r2SCAN gives LaIn (space group P4/mmm) a ħω_p (intraband, unscreened) of 3.59 eV, a minimum Drude plasma frequency over polarization directions of 2.93 eV, a lowest-energy plasmon of 11.58 eV, a −ε_1/ε_2 at 633 nm of 0.17, a solar absorptance at zero transmittance of 41 % and a visible transmittance T_vis at a film thickness of 10 nm of 21 %.